According to DFT-r2SCAN, orthorhombic NiFe<sub>3</sub>O<sub>6</sub> [Cmmm] (under uniaxial strain of -4.5% in the [001] direction) (remark: doubtful) has a magnetization M of 0.52 μ_B/atom.
According to BEEF-vdW, LiZrCoPb [P42/mmc] has a magnetization M of 0.13 μ_B/atom.
According to vdW-DF-cx, SrCoCu4 [P-6m2, No. 187] has a magnetization M of 0.14 μ_B/atom.
According to WC, rhombohedral USn [R-3m] (under uniaxial strain of +0.8% in the [0001] direction) has a magnetization M of 1.00 μ_B/atom.
At the DFT-PBEsol level, CsKVF2Br4 [I-4m2] (on the lattice of CsRbVF2Br4) shows a magnetization M of 0.11 μ_B/atom.
At the DFT-HSE06 level, triclinic C<sub>10</sub>H<sub>10</sub>FeN<sub>4</sub>O<sub>10</sub> [P-1] (at 1.5 GPa) shows a magnetization M of 0.11 μ_B/atom.
According to DFT-r2SCAN, orthorhombic Co<sub>2</sub>Cu<sub>4</sub>AgTi [Pmm2] has a magnetization M of 0.28 μ_B/atom.
According to BEEF-vdW, ZnV2O4 [I41/amd] (+2% biaxial strain in the (100) plane) has a magnetization M of 0.00 μ_B/atom.
At the WC level, tetragonal Pb<sub>4</sub>MnSe<sub>2</sub>Te<sub>3</sub> [I4mm] (under biaxial strain of +2.4% in the (001) plane, other dimensions fixed) (remark: not the ground state) shows a magnetization M of 0.50 μ_B/atom.
According to AM05, trigonal Ti<sub>2</sub>TaV<sub>3</sub>C<sub>4</sub> [P-3m1] (at 16 GPa) has a magnetization M of 0.13 μ_B/atom.
At the DFT-PBEsol level, monoclinic Fe<sub>2</sub>Pt<sub>2</sub>PdNi<sub>2</sub> [C2/m] (under uniaxial strain of +1% in the [001] direction) shows a magnetization M of 1.15 μ_B/atom.
According to BLYP, tetragonal VIr<sub>4</sub>Fe<sub>3</sub> [I4/mmm] (remark: not the ground state) has a magnetization M of 0.86 μ_B/atom.